[PBEsol] Li3Ag2F5 (space group Immm): ΔE_f = -2.09 eV per atom
[PBEsol] CsLiMoO4 (space group Cm): mean atomic volume = 22.4 Å3/atom
[PBE] ordered Zr0.5Ti0.5Ge (space group R-3m), +0.8% [0001] uniaxial strain: a-axis length = 3.802 Å, unit-cell edge length c = 18.25 Å, mass density = 6.200 g/cc, mean nearest-neighbor separation = 2.642 Å, minimum first-shell distance around Ti = 2.611 Å, longest Ti–X distance (X = first-shell neighbor) = 2.611 Å
[PET-OMat-S (machine-learned potential)] VHfTaC3 (space group P-3m1): B_0 = 269 GPa
[PBE] NdNi3Sn9 (space group R32): ΔE_f = -0.14 eV per atom
[PET-OMAD-S (machine-learned potential)] Pb2SiSe4 (space group P21/c), -0.75% biaxial strain in the (001) plane: total energy per atom referenced to zero strain = 0.198 meV atom⁻¹, ⟨σ_∥⟩ (tension positive) = -0.152 GPa
[PET-OMat-S (machine-learned potential)] ordered Mg0.5Zn0.5O (space group Pmmn), under biaxial strain of +2% in the (010) plane, other dimensions fixed: total energy per atom referenced to zero strain = 7.984 meV atom⁻¹, ⟨σ_∥⟩ (tension positive) = 6.131 GPa
[PBE] ordered CeCl1.5Br1.5 (space group Pm), -2.4% [010] uniaxial strain: longest Cl–X distance (X = first-shell neighbor) = 3.632 Å, ⟨ε_⊥⟩ = 1.511 %